DFT results

NbVCrN₃ [No. 107] by DFT (PBEsol) (remark: doubtful; without LO-TO splitting) -> highest Γ-point phonon frequency 669 1/cm
PtNi₅TaTi [No. 25] by PET-OMat-S (machine-learned potential) (remark: without LO-TO splitting) -> highest Γ-point phonon frequency 252 1/cm
Zn₂HgBeTe₄ [No. 160] by BEEF-vdW (remark: without LO-TO splitting) -> highest Γ-point phonon frequency 445 1/cm
InAg₃AuNi [No. 187] by PET-OMat-S (machine-learned potential) (remark: without LO-TO splitting) -> highest Γ-point phonon frequency 171 1/cm
AlGaInSb₃ [No. 8], +3% [001] uniaxial strain by SevenNet-0 (machine-learned potential) (remark: without LO-TO splitting) -> highest Γ-point phonon frequency 280 1/cm
CoFeMn₂N₄ [No. 82] by SevenNet-0 (machine-learned potential) (remark: without LO-TO splitting) -> highest Γ-point phonon frequency 448 1/cm
D024 Pd₃Zr by DFT (PBEsol) (remark: without LO-TO splitting) -> highest Γ-point phonon frequency 219 1/cm
Al₅Ir₆Si [No. 65] by SevenNet-l3i5 (machine-learned potential) (remark: without LO-TO splitting) -> highest Γ-point phonon frequency 395 1/cm
Ga₆AsSb₅ [No. 21] by PET-MAD-S 1.6 (machine-learned potential) (remark: without LO-TO splitting) -> highest Γ-point phonon frequency 236 1/cm
Sc₃Ca₅ [No. 65] by DFT (PBEsol) (remark: without LO-TO splitting) -> highest Γ-point phonon frequency 204 1/cm
K5CuAs2 [R-3m] by PET-OMat-S (machine-learned potential) (remark: without LO-TO splitting) -> highest Γ-point phonon frequency 250 1/cm
FeRhNi2 [P4/mmm] by DFT (PBEsol) (remark: without LO-TO splitting) -> highest Γ-point phonon frequency 268 1/cm
ErPSe4 [I41/amd] by MACE-MPA-0 (machine-learned potential) (remark: doubtful: it relaxed to a cell whose proportions differ from the given one's by over 8%; without LO-TO splitting) -> highest Γ-point phonon frequency 355 1/cm
AgYSrSe₃ [No. 63] by MACE-MPA-0 (machine-learned potential) (remark: without LO-TO splitting) -> highest Γ-point phonon frequency 186 1/cm
molybdenum tetraboride [No. 71] by PET-OMat-S (machine-learned potential) (remark: without LO-TO splitting) -> highest Γ-point phonon frequency 824 1/cm
VNb₂TaN₄ [No. 25], +2% isotropic strain within the (001) plane by PET-OMAD-S+D3(BJ) (machine-learned potential) (remark: without LO-TO splitting) -> highest Γ-point phonon frequency 628 1/cm
Ti2V3Cu [R-3m] by SevenNet-0 (machine-learned potential) (remark: without LO-TO splitting) -> highest Γ-point phonon frequency 323 1/cm
Bi₂Ru [No. 58] by PET-OMat-S (machine-learned potential) (remark: without LO-TO splitting) -> highest Γ-point phonon frequency 208 1/cm
LuCuSSe [C2/m] by PET-OMAD-S (machine-learned potential) (remark: without LO-TO splitting) -> highest Γ-point phonon frequency 297 1/cm
tetragonal calcium titanium trioxide [No. 140], +0.75% [110] uniaxial strain by rigid-ion Morse (force field) (remark: without LO-TO splitting) -> highest Γ-point phonon frequency 896 1/cm
SnPbAl₂Rb₂ [No. 99] by MACE-MPA-0 (machine-learned potential) (remark: without LO-TO splitting) -> highest Γ-point phonon frequency 206 1/cm
Hg₂BeSe₂Te [No. 156] by DFT (PBEsol) (remark: without LO-TO splitting) -> highest Γ-point phonon frequency 509 1/cm
PtMoTi₂ [No. 123] by MACE-MPA-0 (machine-learned potential) (remark: without LO-TO splitting) -> highest Γ-point phonon frequency 273 1/cm
AuNa₂K₃O₂Te [No. 115] by DFT (PBEsol) (remark: without LO-TO splitting) -> highest Γ-point phonon frequency 601 1/cm
NbTiSr₂O₆ [No. 225] by PET-OMat-S (machine-learned potential) (remark: without LO-TO splitting) -> highest Γ-point phonon frequency 777 1/cm
ScTiFe2C [P4/mmm] by DFT-LDA (remark: without LO-TO splitting) -> highest Γ-point phonon frequency 757 1/cm
Hg₂Au₄Y [No. 139] by PET-OMAD-S (machine-learned potential) (remark: without LO-TO splitting) -> highest Γ-point phonon frequency 192 1/cm
Al₂Ni₃PdZr₂ [No. 156] by PET-OMat-S (machine-learned potential) (remark: without LO-TO splitting) -> highest Γ-point phonon frequency 335 1/cm
ludlamite (H₈Fe₃P₂O₁₂) by CHGNet 0.3.0 (machine-learned potential) (remark: without LO-TO splitting) -> highest Γ-point phonon frequency 3032 1/cm
HfAg₃NaTe₄ [No. 215] by DFT (r2SCAN) (remark: without LO-TO splitting) -> highest Γ-point phonon frequency 199 1/cm
InCr₂VB₄ [No. 47] by DFT (PBEsol) (remark: without LO-TO splitting) -> highest Γ-point phonon frequency 918 1/cm
Ca2Co3Au [R-3m] by MACE-MPA-0 (machine-learned potential) (remark: without LO-TO splitting) -> highest Γ-point phonon frequency 195 1/cm